First-principles data

amorphous InGaZnO4, O atom (neighbours Ga at 1.91 Å (which has 5 O), In at 2.16 Å (4 O), In at 2.20 Å (5 O); 4.4 Å from the defect) at an O vacancy holding one H (charge 0; as H on metal; the missing O was bonded to 1 In, 1 Ga and 1 Zn; nearest metals Ga at 1.8 Å, Zn at 2.1 Å, In at 2.5 Å, Zn at 2.7 Å and Zn at 3.2 Å) / r2SCAN (remark: not checked against measurements; a learned potential made the glass; it may ionize in a larger cell; this form is never the stable one in HSE06) / A_iso(¹⁷O): -53.6 MHz / ¹⁷O hyperfine principal value (smallest in magnitude): -40.3 MHz / intermediate-magnitude principal component of the oxygen-17 hyperfine interaction: -40.8 MHz / principal ¹⁷O hyperfine coupling constant of largest magnitude: -79.7 MHz